Simulation summary

Compound & Space group & Case & Functional & Remark & Result \\
\hline
In2PAs & P-4m2 & - & PBE+D3(BJ) & without LO-TO splitting & ω_max(Γ) 295 cm-1 \\
Sn2Ge3Te5 & C2/m & +2.4% shear strain between [100] and [010] & DFT (PBE) & - & average nearest-neighbor distance ⟨dNN⟩ 3.005 angstrom; min. Te–1NN distance 2.973 angstrom; d_max from Te to its first coordination shell 3.210 angstrom \\
La2RuAlO6 & P4/mmm & - & RPBE & - & magnetic moment per atom 0.07 μB/atom \\
RuVSi & F-43m & - & r2SCAN meta-GGA & - & mean atomic volume 15.3 Å3/atom \\
ZnScInO4 & R3m & +3% [1-100] uniaxial strain, lateral dimensions fixed & HSE06 hybrid DFT & - & theoretical minimum direct band gap 3.335 eV \\
hexagonal NiSb & - & [0001] axis strained uniaxially by -1% & MACE-MPA-0 (machine-learned potential) & - & strain energy 0.857 meV atom⁻¹; stress along the uniaxial loading direction (positive for tension) -1.567 GPa \\
MoVCsO6 & Imma & - & r2SCAN meta-GGA & - & magnetic moment per atom 0.00 μB/atom \\
CdMn2ZnSe4 & Pm & - & DFT (PBE) & - & theoretical minimum direct band gap 0.819 eV \\